| formula | space group | case | method | remark | result |
|---|---|---|---|---|---|
| amorphous SiO2 surface with OSiMe3 and OH densities of 2.1 and 2.1 nm⁻², respectively | - | C atom (in C5H10O2; bonded to 4 C) of reacted tBuCOOH (turned into C6H13O2 (with CH3 from the slab, on Si)), areal coverage of 0.69 per square nanometer | PBEsol ΔSCF on r2SCAN+rVV10 geometries | its lab check passed, but had no case like this; one small patch, and a learned potential made the glass; the surface is metastable, as it has a lower form; other products may be lower | C 1s binding energy (referenced to the vacuum level of the adsorbate-free surface, calibrated to one measured line) 289.76 eV |
| monoclinic ZrO2 | - | C interstitial defect, total magnetic moment 0 μB for q = +4 and 1 μB for q = +3, metastable configuration at q = +3 | DD-r2SCAN | one charge is never the lowest (negative U) | mass-weighted atomic displacement between the relaxed +4 and +3 charge states 2.38 amu^½ Å; largest single-atom relaxation between charge states +4 and +3 0.28 angstrom |
| tetragonal WSi2 | I4/mmm | Rh diffusion via vacancies, substitutional on the Si site, paired with V_Si | DFT-r2SCAN | not checked against measurements; an upper bound; activation energies built on it missed their lab check | in-plane migration barrier, (001) plane 0.95 eV; upper bound on the 3D migration barrier 2.97 eV; highest transition-state energy among the impurity hops, referenced to the ground-state impurity–vacancy complex 0.28 eV |
| reaction Sb(N(CH3)2)3(g) + SiH4(g) → Sb(N(CH3)2)2(SiH3)(g) + HN(CH3)2(g) | - | - | ωB97X-D3(BJ) | - | activation entropy at 298 K and 1 bar relative to the separated reactants on the singlet surface -132.7 J/(mol K); ΔZPE‡ (singlet, relative to separated reactants) -1.7 kJ/mol |
| 2H-WS2 (space group P63/mmc) with Mo replacing 4.17% of the W atoms (7.7×10²⁰ cm⁻³) | - | bulk layered material, ordered neutral dopants, lattice constants fixed at pristine r2SCAN+rVV10 values, SOC neglected | TASK on r2SCAN+rVV10 geometries | not checked against measurements | computed host Eg without dopants 1.374 eV |
| excess Co atom in non-crystalline WO3 | - | charge state +2, averaged over the lowest-energy site in each cell | DFT-r2SCAN | a learned potential made the glass | Bader charge of Co 1.50 e; N↑ − N↓ 3 μ_B |
| amorphous indium-gallium oxide (1:5 In:Ga) | - | Ga atom (with a share of the trapped electrons; neighbours O at 1.90, 1.96 and 2.08 Å; nearest metal In at 2.66 Å; 1.69 Å from the defect) at an O vacancy holding one H (charge -1; as H on metal; the missing O was bonded to 1 In and 2 Ga; nearest metals Ga at 1.7 Å, In at 1.9 Å, Ga at 2.1 Å, Ga at 3.1 Å and Ga at 3.6 Å) | LAK ΔSCF on r2SCAN geometries | not checked against measurements; a learned potential made the glass; metals trap two of the electrons, and in HSE06 such forms are almost never as stable as charge +1; without the cell's charged background, about 0.2 eV higher per unit of positive charge | core-electron binding energy shift ΔCEBE of Ga 2p from the Ga mean in the defect-free film -0.16 eV |
| the aqueous cleavage of the Si-O bond of Si(OSiH3)2(O⁻)-OSiH3 (a cluster model of SiO2 in an alkali) by water (helped by H3PO4) | - | 3 further explicit waters, etchant at 1 mol/L, associative path | ωB97M-V/SMD//B3LYP-D4 | this method missed its lab check | gas-phase electronic contribution to the activation free energy at 25 °C 38.7 kJ/mol; continuum solvation correction ΔΔG_solv to the free-energy barrier at 25 °C 9.4 kJ/mol; ΔZPVE term in ΔG‡ (25 °C) -5.3 kJ/mol; thermal enthalpy contribution to ΔG‡ at 25 °C -6.3 kJ/mol; entropic barrier −TΔS‡ at 25 °C 17.9 kJ/mol |
| supported Zn2 cluster on the bare (10-10) facet of ZnO in the wurtzite (B4) structure | - | lowest-energy 3D or upright configuration | r2SCAN+rVV10 | - | shortest Zn-Zn bond length in the cluster 2.57 angstrom; closest contact with a surface O atom 2.00 angstrom; cluster net charge from Bader analysis 0.40 e; net spin magnetisation of the cluster by Hirshfeld partitioning 0.0 μ_B; adhesion energy of the cluster to the support, without cluster relaxation energy (positive = attractive) 1.53 eV |
| Co(CO)3(NO) on Al/Co-terminated CoAl(110) with 4.4 preadsorbed CO per nm² | - | lateral cell area: 0.91 nm² | optB88-vdW//rev-vdW-DF2 | the same calculation in rev-vdW-DF2 missed its lab check on clean surfaces; an adsorbed state may be short-lived | change in adsorption energy relative to the clean surface (positive = weaker binding) 0.24 eV |
| interstitial H in loosely packed, low-density amorphous InGaZnO4 (5.53 g/cm³) | - | 168-atom model no. 7 | DD-PBE0 + transition-state theory with r2SCAN prefactors | a learned potential made the glass; the activation energy is too high, to judge by measurements | common logarithm of the pre-exponential diffusion constant D₀ in cm² s⁻¹, charge state +1, 100 to 400 °C -1.0 |
| Ti monomer on Au(111) | - | - | transition-state theory on PBEsol with r2SCAN+rVV10's prefactor | the same calculation in r2SCAN+rVV10 missed its lab check on barriers; the adatom is metastable, as it's lower once it enters or rearranges the surface; the prefactor is assumed, and may be tenfold off | Γex per path for adatom exchange with a surface atom at 25 °C 71000 s⁻¹; Γex per path for adatom exchange with a surface atom at 100 °C 2.4e+06 s⁻¹; Γex per path for adatom exchange with a surface atom at 250 °C 1.3e+08 s⁻¹; Γex per path for adatom exchange with a surface atom at 400 °C 1.2e+09 s⁻¹ |
| TaB2 | P6/mmm | Rh migration by the vacancy mechanism, on Ta's site, paired with a vacancy of Ta | PBEsol on r2SCAN geometries | the same calculation in r2SCAN missed its lab check | activation energy of diffusion at a fixed vacancy concentration 4.92 eV |
| one Ne atom on free-standing monolayer 1H-MoS2 with a vacancy of one Mo and all its six S neighbours | - | - | RPBE-D3(0) on r2SCAN+rVV10 geometries | r2SCAN+rVV10 missed its lab check on the few such cases measured; the empty opening is metastable; partly strain, at r2SCAN+rVV10's lattice constant | ETS − E_sheet − E_gas for permeation 0.45 eV; translocation barrier measured from the physisorption minimum 0.51 eV |
| (100) surface of Si0.5Ge0.5 in the 2×1 reconstruction with one F at each end of every dimer | - | etch step (*Ge)(*Si)(*SiF)GeF + HF(g) → (*Ge)(*SiF)GeF2 + *SiH (HF breaking the Ge-Si back bond), initial Ge coordination: F 1.75, Si 2.40, Si 2.47, Ge 2.44 Å, 2.40 Å bond broken, cell area 1.22 nm² | r2SCAN+rVV10 | this method missed its lab check on barriers; one random arrangement of the alloy | activation barrier relative to the adsorbed reactants 1.83 eV; ΔE‡ measured from the separated reactants 1.23 eV; Ea,rev 1.28 eV |
| bare Si(001)-(2×1) surface, biaxial strain +1.5% | - | neutral Pb atom on Si's site, lateral cell area of 2.44 nm² | RPBE//r2SCAN+rVV10 | r2SCAN+rVV10 missed its lab check | segregation energy from layer 9 to the surface layer, negative if favorable -1.82 eV; E_seg(9→2), negative = favourable -0.55 eV; ΔE(9→3) between dimer rows, negative when favorable -0.46 eV; E_seg, 9th → 4th layer, between dimer rows (negative if favorable) -0.32 eV; energy of the atom in the fourth layer under a dimer row relative to the ninth layer 0.05 eV; segregation energy from the ninth to the sixth atomic layer, negative if favourable -0.03 eV |